DFT results

We ran EAM (force field) on CoMoTa<sub>2</sub> (1 1 0) (P4/mmm) (t<sub>film</sub> = 4.5 Å) and found that its E<sub>surf</sub> is 2.08 J m-2. When Mo<sub>2</sub>W<sub>2</sub>Ta<sub>3</sub> (0 1 0) (P-1) (t<sub>film</sub> = 17.9 Å) is calculated with r²SCAN+SOC (remark: doubtful: it includes the strain energy of another functional's geometry), the E<sub>surf</sub> is 3.47 J m-2. When Pt<sub>4</sub>Rh<sub>3</sub>Ru<sub>2</sub> (1 0 0) (C2/m) (t<sub>film</sub> = 10.9 Å) is calculated with HISS (remark: doubtful: it includes the strain energy of another functional's geometry), the E<sub>surf</sub> is 3.13 J m-2. When CuBaSi (0 0 1) (P2<sub>1</sub>3) (t<sub>film</sub> = 13.1 Å) is calculated with r²SCAN+SOC (remark: doubtful: it includes the strain energy of another functional's geometry), the E<sub>surf</sub> is 0.77 J m-2. We ran r²SCAN+SOC on GaAu<sub>5</sub>Ba<sub>2</sub> (1 0 0) (I4mm) (t<sub>film</sub> = 16.3 Å) (remark: doubtful: it includes the strain energy of another functional's geometry) and found that its E<sub>surf</sub> is 0.66 J m-2. We ran HSE06 on WScO<sub>4</sub> (0 1 0) (Cmmm) (t<sub>film</sub> = 13.9 Å) (remark: doubtful: it includes the strain energy of another functional's geometry) and found that its E<sub>surf</sub> is 0.75 J m-2. When the (100) surface of HfZr5N5 (C2/m) (4.8 Å film) is calculated with PBEsol, the E<sub>surf</sub> is 3.15 J m-2. We ran r2SCAN on the (001) surface of ScPd4As2 (P42/mnm) (10.0 Å film) and found that its E<sub>surf</sub> is 1.20 J m-2. When LaN<sub>2</sub> (1 1 0) (Fm-3m) (t<sub>film</sub> = 4.1 Å) is calculated with PET-OMAD-S (machine-learned potential), the E<sub>surf</sub> is -2.18 J m-2. We ran PET-OMat-S (machine-learned potential) on Ti<sub>5</sub>Te<sub>4</sub> (1 0 1) (I4/m) (t<sub>film</sub> = 3.4 Å) and found that its E<sub>surf</sub> is 0.98 J m-2. We ran PBEsol on NiCo<sub>2</sub>Fe<sub>2</sub> (11-20) (R3m) (t<sub>film</sub> = 3.7 Å) and found that its E<sub>surf</sub> is 2.74 J m-2. We ran MACE-MPA-0 (machine-learned potential) on RhNb (0 1 0) (P2<sub>1</sub>/m) (t<sub>film</sub> = 6.8 Å) and found that its E<sub>surf</sub> is 2.02 J m-2. We ran HSE06 on GaMo<sub>4</sub>GeC<sub>2</sub> (11-20) (P-6m2) (t<sub>film</sub> = 7.7 Å) (remark: doubtful: it includes the strain energy of another functional's geometry) and found that its E<sub>surf</sub> is 2.27 J m-2. We ran SOGGA on InCuAgAu (11-20) (P3m1) (t<sub>film</sub> = 6.0 Å) (remark: doubtful: it includes the strain energy of another functional's geometry) and found that its E<sub>surf</sub> is 0.91 J m-2. We ran r2SCAN on WPtSrO<sub>6</sub> (11-20) (P312) (t<sub>film</sub> = 10.5 Å) (remark: doubtful: a missing or small moment may come from starting with too little spin, or none) and found that its E<sub>surf</sub> is 1.11 J m-2. We ran LDA on the (11-20) surface of Ti4AlC2S (P-6m2) (4.7 Å film) (remark: doubtful: it includes the strain energy of another functional's geometry) and found that its E<sub>surf</sub> is 2.73 J m-2. When AlCu<sub>2</sub>Hf (10-10) (P6<sub>3</sub>/mmc) (t<sub>film</sub> = 7.2 Å) is calculated with HSE03 (remark: doubtful: it includes the strain energy of another functional's geometry), the E<sub>surf</sub> is 2.27 J m-2. When the (010) surface of K2PbSSe (P21/m) (4.3 Å film) is calculated with r2SCAN, the E<sub>surf</sub> is 0.19 J m-2. When the (010) surface of MgCdS2 (Pmmn) (7.9 Å film) is calculated with HSE06, the E<sub>surf</sub> is 0.38 J m-2. We ran MACE-MPA-0 (machine-learned potential) on Y<sub>4</sub>N<sub>3</sub> (11-20) (R-3m) (t<sub>film</sub> = 8.6 Å) and found that its E<sub>surf</sub> is 1.52 J m-2. When InRuZrSc (1 1 0) (P4mm) (t<sub>film</sub> = 11.4 Å) is calculated with HSE06 (remark: doubtful: it includes the strain energy of another functional's geometry), the E<sub>surf</sub> is 1.66 J m-2. When NiMgP (1 0 0) (P4/nmm) (t<sub>film</sub> = 5.6 Å) is calculated with SCAN+rVV10 (remark: doubtful: it includes the strain energy of another functional's geometry), the E<sub>surf</sub> is 1.35 J m-2. We ran HSE06 on Ga<sub>2</sub>PBi (1 1 0) (I-42d) (t<sub>film</sub> = 6.2 Å) (remark: doubtful: it includes the strain energy of another functional's geometry) and found that its E<sub>surf</sub> is 0.56 J m-2. When AlZn<sub>3</sub>Ca (1 0 0) (I4mm) (t<sub>film</sub> = 4.2 Å) is calculated with HSEsol (remark: doubtful: it includes the strain energy of another functional's geometry), the E<sub>surf</sub> is 0.99 J m-2. We ran HSE06 on Au<sub>3</sub>SbBi<sub>2</sub> (1 0 0) (Cmcm) (t<sub>film</sub> = 20.4 Å) (remark: doubtful: it includes the strain energy of another functional's geometry) and found that its E<sub>surf</sub> is 0.54 J m-2. When the (110) surface of Co4Pt4Ni (I4/mmm) (11.2 Å film) is calculated with vdW-DF-C09 (remark: doubtful: it includes the strain energy of another functional's geometry), the E<sub>surf</sub> is 3.12 J m-2. We ran EAM (force field) on AlCuAg (0 1 0) (P2<sub>1</sub>/m) (t<sub>film</sub> = 4.4 Å) and found that its E<sub>surf</sub> is 1.13 J m-2. When LiCl<sub>2</sub> (1 0 0) (P-1) (t<sub>film</sub> = 10.5 Å) is calculated with r2SCAN, the E<sub>surf</sub> is 0.15 J m-2. We ran HSE06 on GaInTe<sub>3</sub> (0 1 0) (Cc) (t<sub>film</sub> = 12.8 Å) and found that its E<sub>surf</sub> is 0.24 J m-2. We ran PET-OMAD-S (machine-learned potential) on Pt<sub>2</sub>Nb<sub>3</sub>Ta<sub>3</sub> (10-10) (R32) (t<sub>film</sub> = 6.3 Å) and found that its E<sub>surf</sub> is 2.68 J m-2. We ran r2SCAN on the (110) surface of beta-TaNO (P21/c) (10.5 Å film) and found that its E<sub>surf</sub> is 1.88 J m-2. We ran optB88-vdW on W<sub>3</sub>GeSi<sub>5</sub> (1 1 0) (I4mm) (t<sub>film</sub> = 9.1 Å) (remark: doubtful: it includes the strain energy of another functional's geometry) and found that its E<sub>surf</sub> is 2.17 J m-2.